First-principles data

1. Cd4Pt in Ccce: DFT-r2SCAN calculated band gap 0.0 eV
2. SiC2N4 in Pn-3m, (111)-plane biaxial strain: +1.2%: SevenNet-0 (machine-learned potential) volume 20 Å³/atom
3. InAlGa4Sc2O12 in C2: DFT-r2SCAN electron effective mass 0.36 m_e
4. Cr4W4Ta in I4/mmm, (001)-plane biaxial strain: -2%: DFT-HSE06 density of states within about 0.2 eV of the Fermi level 0.361 states/eV per atom